Calculations on AlH₂(CH₃)* → AlH₂* + CH₃* on Al-terminated RuAl(100) with rev-vdW-DF2 yield an Al–C distance in the transition state, breaking bond of 3.65 angstrom, a transition-state imaginary-mode wavenumber with immobile slab atoms, sign dropped of 184 cm-1, a net Bader charge of the adsorbate at the transition state of -1.63 e and a ZPE(TS) − ZPE(reactant state) of -0.07 eV.
With rev-vdW-DF2, we obtain for *Al(CH₃CH(CH₂)CH₃)3I + *TaI₄ → *Al(CH₃CH(CH₂)CH₃)2I + *Ta(CH₃CH(CH₂)CH₃)I4 over Al₃Ta(110) (Al-terminated) (remark: a lower path, on which other bonds change too, may exist; further bonds break past the saddle) an Al–C distance in the transition state, breaking bond of 2.27 angstrom, a C–Ta distance in the transition state, forming bond of 2.51 angstrom, a transition-state imaginary-mode wavenumber with immobile slab atoms, sign dropped of 324 cm-1, a net Bader charge of the adsorbate at the transition state of -2.08 e and a ZPE(TS) − ZPE(reactant state) of 0.01 eV.
With rev-vdW-DF2, we obtain for the reaction Al(CH3)2Cl* → Al(CH3)Cl* + CH3* on Al/Co-terminated CoAl(110) precovered with 1.9 (EtCp) per nm² (1.6 nm² surface supercell) an Al–C distance in the transition state, breaking bond of 2.17 angstrom, a transition-state imaginary-mode wavenumber with immobile slab atoms, sign dropped of 103 cm-1, a net Bader charge of the adsorbate at the transition state of -0.08 e and a ZPE(TS) − ZPE(reactant state) of -0.03 eV.
With rev-vdW-DF2, we obtain for the reaction AlH(CH3)2* → AlH(CH3)* + CH3* on Al/Sc-terminated Al3Sc(111) precovered with 16.4 Al per nm² (1.16 nm² cell) (remark: the surface itself rearranges; counts from the reactant's rearranged layer) an Al–C distance in the transition state, breaking bond of 2.65 angstrom, a transition-state imaginary-mode wavenumber with immobile slab atoms, sign dropped of 117 cm-1 and a ZPE(TS) − ZPE(reactant state) of -0.02 eV.
With rev-vdW-DF2, we obtain for the reaction Al(CH3CH(CH2)CH3)2(iPr-amd)* → Al(CH3CH(CH2)CH3)(iPr-amd)* + CH3CH(CH2)CH3* on Al-terminated θ-CuAl2(001) (iPr-amd: N,N'-diisopropylacetamidinate) an Al–C distance in the transition state, breaking bond of 2.56 angstrom, a transition-state imaginary-mode wavenumber with immobile slab atoms, sign dropped of 72 cm-1, a net Bader charge of the adsorbate at the transition state of -0.29 e and a ZPE(TS) − ZPE(reactant state) of 0.02 eV.
Calculations on bond scission in Al(C₂H₅)₃* to give Al(C₂H₅)₂* and C₂H₅* on Al-terminated Al₃Ti(110) with a pre-existing I adlayer of 6.4 atoms per nm² (1.4 nm² surface supercell) with rev-vdW-DF2 (remark: the barrier may be too high, as the path starts above the reactants' lowest state) yield an Al–C distance in the transition state, breaking bond of 2.51 angstrom, a transition-state imaginary-mode wavenumber with immobile slab atoms, sign dropped of 22 cm-1, a net Bader charge of the adsorbate at the transition state of -0.49 e and a ZPE(TS) − ZPE(reactant state) of 0.04 eV.
With rev-vdW-DF2, we obtain for the elementary step Al(CH₃CH(CH₂)CH₃)2F* → Al(CH₃CH(CH₂)CH₃)F* + CH₃CH(CH₂)CH₃* on the Al termination of γ-TiAl(110) an Al–C distance in the transition state, breaking bond of 2.63 angstrom, a transition-state imaginary-mode wavenumber with immobile slab atoms, sign dropped of 91 cm-1, a net Bader charge of the adsorbate at the transition state of -1.23 e and a ZPE(TS) − ZPE(reactant state) of -0.01 eV.
Calculations on the reaction Al(C2H5)(acac)* → Al(acac)* + C2H5* on Al/Rh-terminated RhAl(110) (acac: acetylacetonate) with rev-vdW-DF2 yield an Al–C distance in the transition state, breaking bond of 3.24 angstrom, a transition-state imaginary-mode wavenumber with immobile slab atoms, sign dropped of 32 cm-1, a net Bader charge of the adsorbate at the transition state of 0.87 e and a ZPE(TS) − ZPE(reactant state) of 0.02 eV.
Calculations on the reaction Al(C2H5)(dmap)* → Al(dmap)* + C2H5* on Al/Ni-terminated NiAl(110) (dmap: 1-dimethylamino-2-propoxide) with rev-vdW-DF2 yield an Al–C distance in the transition state, breaking bond of 2.68 angstrom, a transition-state imaginary-mode wavenumber with immobile slab atoms, sign dropped of 100 cm-1, a net Bader charge of the adsorbate at the transition state of 0.16 e and a ZPE(TS) − ZPE(reactant state) of -0.04 eV.
With rev-vdW-DF2, we obtain for the reaction Al(CH3)Cl2* → AlCl2* + CH3* on Mo(321) an Al–C distance in the transition state, breaking bond of 2.92 angstrom, a transition-state imaginary-mode wavenumber with immobile slab atoms, sign dropped of 140 cm-1, a net Bader charge of the adsorbate at the transition state of -0.62 e and a ZPE(TS) − ZPE(reactant state) of -0.04 eV.
With rev-vdW-DF2, we obtain for the reaction Al(Me-amd)(C2H5)* → Al(Me-amd)* + C2H5* on Al/Ir-terminated IrAl(110) (Me-amd: N,N'-dimethylacetamidinate) (remark: an earlier saddle may be higher) an Al–C distance in the transition state, breaking bond of 2.92 angstrom, a transition-state imaginary-mode wavenumber with immobile slab atoms, sign dropped of 41 cm-1, a net Bader charge of the adsorbate at the transition state of 0.99 e and a ZPE(TS) − ZPE(reactant state) of -0.04 eV.